WFeNi<sub>2</sub> (I4/mmm, No. 139)
functional: r2SCAN meta-GGA
reflectivity (450 nm): 59 %
reflectivity (550 nm): 56 %
reflectivity (633 nm): 57 %
reflectivity (650 nm): 56 %

NbGaAl (Cmcm)
functional: r2SCAN meta-GGA
reflectivity (450 nm): 44 %
reflectivity (550 nm): 46 %
reflectivity (633 nm): 47 %
reflectivity (650 nm): 47 %

Zr<sub>6</sub>IrN<sub>4</sub> (Cmcm, No. 63)
functional: r2SCAN meta-GGA
reflectivity (450 nm): 46 %
reflectivity (550 nm): 57 %
reflectivity (633 nm): 63 %
reflectivity (650 nm): 63 %

ordered Zr<sub>0.5</sub>Ti<sub>0.5</sub>Al<sub>2</sub> (F-43m, No. 216)
functional: r2SCAN meta-GGA
reflectivity (450 nm): 53 %
reflectivity (550 nm): 57 %
reflectivity (633 nm): 56 %
reflectivity (650 nm): 57 %

LaY2ScAs4 (P2/m)
functional: r2SCAN+rVV10
reflectivity (450 nm): 37 %
reflectivity (550 nm): 37 %
reflectivity (633 nm): 37 %
reflectivity (650 nm): 38 %

LaCuAu<sub>4</sub>In<sub>2</sub> (R-3m, No. 166)
functional: r2SCAN meta-GGA
reflectivity (450 nm): 56 %
reflectivity (550 nm): 65 %
reflectivity (633 nm): 64 %
reflectivity (650 nm): 66 %

MnCo<sub>5</sub> (Cmmm, No. 65)
functional: r2SCAN meta-GGA
reflectivity (450 nm): 57 %
reflectivity (550 nm): 59 %
reflectivity (633 nm): 63 %
reflectivity (650 nm): 64 %

ZrAu (P4/nmm)
functional: r2SCAN meta-GGA
reflectivity (450 nm): 57 %
reflectivity (550 nm): 55 %
reflectivity (633 nm): 50 %
reflectivity (650 nm): 49 %